DFT results

- Ti(OMe)4 adsorbed on Si(111), with one H on each top Si atom, coverage 0.87 per nm², intact: r2SCAN+rVV10 shortest nonbonded distance from adsorbate Ti to surface H 3.21 Å, largest change in Ti-O bond length on adsorption 0.017 Å
- Ti(OiPr)4 adsorbed on Ge(100)-(2×1), with one H on each dimer atom, coverage 0.39 per nm², intact: r2SCAN+rVV10 shortest nonbonded distance from adsorbate Ti to surface H 2.69 Å, largest change in Ti-O bond length on adsorption 0.013 Å